Calculated properties

| crystal | theory | volume [Å³/atom] |
|---|---|---|
| antifluorite Li2Po | vdW-DF-cx | 25.7 |